Calculated properties

[r²SCAN] YHfCu2 intermetallic (P4/mmm, no. 123): unscreened plasma energy of free electrons = 4.14 eV, least unscreened plasma energy over polarisations = 2.92 eV, lowest plasmon = 13.25 eV, sunlight absorbed by an opaque piece = 46 %, daylight through a 10 nm film = 35 %, width of hyperbolic range = 0.00 eV
[r²SCAN] thulium chromium carbide (Tm2Cr2C3) (C2/m, no. 12): largest spin moment within a sphere without 4f moments = 0.74 μB
[r²SCAN] RuPd2Al3 intermetallic (P4/mmm, no. 123): mean Bader basin volume (Ru) = 23.1 Å³, mean Bader basin volume (Pd) = 21.2 Å³, mean Bader basin volume (Al) = 5.8 Å³
[r²SCAN] CaIrPt intermetallic (Imma, no. 74), 193Ir Mössbauer effect: isomer shift against Ir metal (Ir) = 0.96 mm/s
[r2SCAN+rVV10] silver copper zirconium telluride (AgCuZrTe3) (C2/m, no. 12): electron mass (along b) = 0.34 m_e, electron mass (at 11° from [101]) = 1.9 m_e, electron mass (at 26° from c) = 7.7 m_e
[r²SCAN] MgAg3ZnAl intermetallic (Cmcm, no. 63): elastic constant (C11) = 106 GPa, elastic constant (C12) = 91.5 GPa, elastic constant (C13) = 74.9 GPa, elastic constant (C22) = 101 GPa, elastic constant (C23) = 84.3 GPa, elastic constant (C33) = 116 GPa
[r2SCAN+rVV10] CeIClF (R3m, no. 160): distance to the next conduction band of its spin = 0.00 eV, hole density of states mass = 43 m_e, effective density of valence states at 300 K = 7.2e+21 per cm³, distance to the next valence band of its spin = 0.00 eV
[r²SCAN] Sc10Ge3Te3 (P-62m, no. 189): net spin moment (with spin-orbit coupling) = 2.84 μB per formula unit